Calculated properties

Within r²SCAN+rVV10, Ti-site-substituted CaTiO3 in the perovskite structure (1 C per 8 f.u.) (stress-free, space group P1) (remark: not checked against measurements) is found to have a mean bond length of Ca of 2.454 Å, a shortest bond of Ca of 2.263 Å, an effective coordination number of Ca of 7.6, a largest displacement of Ca from its ideal site of 0.48 Å, a mean bond length of Ti of 1.930 Å and a shortest bond of Ti of 1.719 Å. Within r²SCAN+rVV10, wurtzite GaN with Ca on 8.33% of the cation sites and Zr on 8.33% of the cation sites ((0001) film at -2% biaxial strain, one quasi-random Ga40Ca4Zr4N48 cell) is found to have a mean bond length of Ca of 2.245 Å.